Calculations on Zn-site P (P$_\text{Zn}$) in cubic zinc telluride (1 out of 16) with GAM (remark: doubtful) yield a net spin magnetisation per cell of 0.986 μB and a largest local magnetic moment (spin contribution) of 0.298 μB. Calculations on O-site H (H$_\text{O}$) in alpha-cristobalite germanium oxide (P4$_1$2$_1$2, tetragonal) (1 out of 16) with DD-r2SCANH yield a calculated energy separation between the highest filled and lowest empty states of 3.395 eV, a net spin magnetisation per cell of 1 μB and a largest local magnetic moment (spin contribution) of 0.124 μB. Calculations on CaCu$_2$O$_2$ (I4$_1$/amd, tetragonal) with DFT (r2SCAN) yield an atomic volume of 13.1 Å³ per atom. With DFT (r2SCAN), we obtain for a film with its surfaces parallel to the (001) planes of GdP (gadolinium phosphide) (roughly 8 Å in thickness, outermost Gd sites occupied by La) a largest local magnetic moment (spin contribution) of 6.789 μB. Calculations on BaAg$_2$VS$_4$ (I222, orthorhombic) with DFT (PBEsol) yield a N(E) within ~0.2 eV of E$_F$ of 0.439 states/eV per atom, a DOS spin polarization near E$_F$ of 97.66 %, a modulus of rigidity (Hill average) of 12.78 GPa, a Young's modulus (Voigt–Reuss–Hill average) of 35.11 GPa, a largest local magnetic moment (spin contribution) of 0.907 μB and a ν$_H$ of 0.374. With SOGGA, we obtain for Pd$_6$CuZn$_2$ (Fmmm, orthorhombic) a N(E) within ~0.2 eV of E$_F$ of 0.550 states/eV per atom. Calculations on the (10$\bar{1}$1) surface plane of Ti$_7$Co$_6$ (R$\bar{3}$m, rhombohedral) (8.3-Å-thick slab) with MEAM (force field) yield a surface energy σ of 2.71 J m-2. Calculations on SrRuZnP (P4/nmm, tetragonal) with vdW-DF2 yield a N(E) within ~0.2 eV of E$_F$ of 0.451 states/eV per atom.